Calculated properties

[rev-vdW-DF2] bare Ti(0001) surface, ordered monolayer of the carboxylic acid C9H18O2 (R-COOH → RCOO* + ½ H2, R = octyl) (remark: this kind of calculation missed its lab check; r2SCAN+rVV10's magnetism here may be an artefact; at one density or more, a carboxylate has bent over, and binds through its carbon too; at one density or more, without spin, though the layer may be magnetic): packing density with the lowest energy per molecule (out of 3.85, 4.49 and 5.39) = 3.85 molecules/nm²
[r2SCAN+rVV10] monoclinic HfO2(-111) hydroxylated to 2.3 terminal OH/nm² and 2.3 bridging OH/nm², reaction O-H* + TiF4 → O-TiF3* + HF (first ligand exchange), 1.31 nm² supercell: H-F distance at the transition state (a bond that the reaction forms) = 1.12 Å, Ti-O distance at the transition state (a bond that the reaction forms) = 1.84 Å, O-H distance at the transition state (a bond that the reaction breaks) = 1.22 Å, Ti-F distance at the transition state (a bond that the reaction breaks) = 2.31 Å, lower bound on the transition state's imaginary frequency = 389 cm-1
[LAK ΔSCF on r2SCAN geometries] a-In-Zn-O (cation ratio In:Zn = 2:1), In atom (with a share of the trapped electrons; neighbours O at 2.12, 2.15, 2.18 and 2.22 Å; nearest metal In at 2.78 Å; 1.96 Å from the defect) at an O vacancy (charge 0; the missing O was bonded to 3 In; nearest metals In at 1.9 Å, In at 2.0 Å, In at 2.5 Å, Zn at 3.0 Å and Zn at 3.1 Å) (remark: not checked against measurements; a learned potential made the glass): core-level In 3d binding-energy shift (relative to its element's mean in the defect-free film) = -0.59 eV
[BEEF-vdW on rescaled rev-vdW-DF2 geometries] substitutional Pd at a lattice site 2.3 Å below the stepped Mo(321) surface (remark: the same calculation in rev-vdW-DF2 missed its lab check on pure metals): substitution energy (Pd taken from solid Pd, Mo returned to solid Mo) = 1.22 eV, segregation energy (from the like site 4.0 Å deep, negative if this site is favored) = 0.33 eV